Calculated properties

HSE06 run on SrBiO₃ (R3̄) finished: ε∞ = 5.93, index of refraction = 2.44, optical anisotropy Δn = 0.132, below-bandgap Fresnel reflectance = 0.175, αe = 11.6 Å³ per formula unit
r2SCAN and PBEsol+U run on LaCrOS2 (Pnma) finished: ε∞ = 9.04, ionic contribution to the dielectric constant = 10.6, index of refraction = 3.01, optical anisotropy Δn = 0.476, below-bandgap Fresnel reflectance = 0.251, αe = 15.4 Å³ per formula unit